Computed values

Sn4Ge7Si [P3m1], -3% biaxial strain in the (0001) plane / DFT-PBEsol / calculated bandgap: 0.00 eV
PtSr2O4 [Cmmm], in the Ca2PtO4 lattice / B1WC / calculated minimum direct band gap: 2.684 eV